DFT results

r2SCAN ΔSCF on r2SCAN+rVV10 geometries run on aminated monoclinic HfO2(001), with 3.8 bridging NH2 and 3.8 bridging OH per nm², F atom (in C5HF6O2; bonded to C; one of 6 alike) of reacted hexafluoroacetylacetone (enol) (split into C5HF6O2 (on Hf) and H (on O)), coverage 0.95 per nm² (remark: not checked against measurements; the surface is metastable, as it has a lower form; other products may be lower) finished: ΔE_B(F 1s) vs. F bonded to C in gas-phase Hhfac, mean of 6 alike atoms = -1.76 eV, initial-state part of the F 1s shift (relative to F bonded to C in gaseous Hhfac, a mean over 6 such atoms) = -0.99 eV, final-state (screening) part of the F 1s shift (relative to F bonded to C in gaseous Hhfac, a mean over 6 such atoms) = -0.77 eV
PBEsol ΔSCF on r2SCAN+rVV10 geometries run on bare GaAs(110), F atom (bonded to Ga of the surface; F-surface Ga 1.77 Å) of reacted NF3 (split into FN (on As and Ga) and 2 × F (on Ga)), coverage 0.74 per nm² (remark: not checked against measurements; other products may be lower) finished: E_B(F 1s) − E_B(F 1s, F bonded to N in NF3 gas) = -6.68 eV